Simulation summary

DFT-HSE06 predicts that the (11-20) face of KRuTeO6 [#149] (slab thickness = 5.2 Å) (remark: not the ground state) has an ionization energy of 6.4 eV.

DFT-HSE06 gives a neutral As vacancy (site 3 of 3) in In4GaP2As3 [P1] (30-atom cell, from the pure elements) (remark: doubtful: it includes the strain energy of another functional's geometry) a formation energy of 3.1 eV.

PET-OMAD-S (machine-learned potential) predicts that Mg2SnSiAs4 [#82] has a formation energy of -0.3 eV per atom.

DFT-r2SCAN gives the (110) face of FeIrCo4 [#47] (slab thickness = 4.1 Å) (remark: not the ground state; doubtful: it includes the strain energy of another functional's geometry) a surface energy of 2.2 J/m².

DFT-PBEsol predicts that a zirconium-for-gadolinium substitution in half-Heusler GdNiSb (1 in every 8 substituted) (remark: doubtful: the k-mesh, or the interpolation on it, may be too coarse) has a net spin moment of the cell of 48.89 μB.

DFT-r2SCAN gives the (110) face of Sc3Au2Cu [#123] (slab thickness = 4.7 Å) a surface energy of 1.3 J/m².

DFT-PBEsol predicts that a sulfur-for-chlorine substitution (site 1 of 2) in Rb4HCl3 [#65] (1 in every 12 substituted) has a net spin moment of the cell of 1 μB and a largest spin moment on one atom of 0.278 μB.

r2SCAN+rVV10 gives a two-dimensional (2D) nanosheet of BaBi2O4 [#166] (3-layer-thick film) an ionization energy of 4.7 eV.

DFT-r2SCAN gives a titanium-for-lanthanum substitution in LaCu3S3 [#148] (1 in every 4 substituted) a net spin moment of the cell of 1 μB and a largest spin moment on one atom of 0.966 μB.

DFT-PBEsol gives the (010) face of CdZn4Se3Te2 [#44] (slab thickness = 8.4 Å) a mean distance to the nearest neighbour of 2.475 Å, a distance between the film's outermost nuclei of 7.278 Å and a shortest distance between two atoms of 2.387 Å.

r2SCAN+rVV10 predicts that a two-dimensional (2D) nanosheet of Sn2PtSe6 [#162] (4-layer-thick film) has a mean distance to the nearest neighbour of 2.557 Å, a height between the outermost atoms of 21.36 Å and a mean spacing of the layers of 6.127 Å.

DFT-PBEsol gives the (11-20) surface of YGaSe2 [R-3m] (4.0 Å film) a surface energy of 0.5 J/m².

DFT-r2SCAN predicts that the (001) surface of Na2TiO3 [C2/c] (10.0 Å film) has a theoretical band gap of 3.9 eV.

DFT-PBEsol predicts that the (11-20) face of PtNi3Cu2Al4 [#156] (slab thickness = 8.0 Å) has a density of states within about 0.2 eV of the Fermi level of 0.520 states/eV per atom.

revTPSS predicts that a mercury-for-gallium substitution (site 7 of 7) in Ga7P4As3 [#8] (1 in every 14 substituted) (remark: doubtful: it includes the strain energy of another functional's geometry) has a substitution energy of 1.8 eV.

DFT (LDA) gives FeCoNi3 [#160] a density of states within about 0.2 eV of the Fermi level of 1.087 states/eV per atom, a spin polarisation near the Fermi level of -60.37 % and a largest spin moment on one atom of 2.326 μB.

PET-OMat-S (machine-learned potential) predicts that the (0001) face of yttrium(III) selenide (Y2Se3) [#167] (slab thickness = 9.6 Å) has a surface energy of 0.1 J/m².

HSE12s predicts that a sheet of Mo3S3SeTe2 [Cm] (1 layer) (remark: doubtful) has an ionization energy of 5.2 eV.

N12 gives a bismuth-for-antimony substitution (site 4 of 4) in Ga3Al5As4Sb4 [#160] (1 in every 12 substituted) (remark: doubtful: it includes the strain energy of another functional's geometry) a substitution energy of 0.7 eV.

DFT-r2SCAN predicts that MgScTa [#42] (remark: doubtful: the average over energy may be far from the value at the Fermi level itself, and can even change the other way) has a density of states within about 0.4 eV of the Fermi level of 0.588 states/eV per atom.

SevenNet-0 (machine-learned potential) predicts that a manganese-for-platinum substitution in Pt3Al [#221] (1 in every 24 substituted) has a substitution energy of 0.0 eV.

DFT-r2SCAN predicts that CaMgGe [P4/nmm] has a theoretical band gap of 0.4 eV.

DFT-r2SCAN gives HfZr2Ti3Sn3 [#38] a mean distance from Hf to its 11 nearest neighbours of 3.124 Å.

DFT (LDA) predicts that ordered Mg0.5Cd0.5Se [#115] has a theoretical band gap of 1.3 eV.

DFT-HSE06 gives the (11-20) face of YLuO3 [#161] (slab thickness = 11.4 Å) a theoretical band gap of 4.6 eV.

r2SCAN+rVV10 gives Bi5S7 [#12] a density of states within about 0.4 eV of the Fermi level of 0.293 states/eV per atom.

DFT-PBEsol predicts that a vanadium-for-germanium substitution (site 1 of 2) in germanium disulfide (GeS2) [#43] (1 in every 12 substituted) has a net spin moment of the cell of 1 μB and a largest spin moment on one atom of 0.782 μB.

DFT-r2SCAN predicts that the (010) surface of WMo2Ge6 [Immm] (4.1 Å film) has a density of states within about 0.2 eV of the Fermi level of 1.122 states/eV per atom.

SG4 predicts that neutral interstitial aluminum in La2CuAl3 [#194] (36-atom cell, chemical potentials of the pure elements) (remark: doubtful: it includes the strain energy of another functional's geometry) has a formation energy of 1.3 eV.

DFT-PBEsol predicts that Fe3Al2B2 [#65] has a lowest optical phonon at the zone centre (negative if imaginary) of 145.6 cm⁻¹.

DFT (LDA) predicts that a substitutional ruthenium impurity in rhodium (Rh) [#225] (1 in every 27 substituted) has a density of states within about 0.4 eV of the Fermi level of 1.352 states/eV per atom.

DFT-r2SCAN predicts that the (10-10) face of ScIn2N3 [#164] (slab thickness = 5.6 Å) has a work function of 5.2 eV.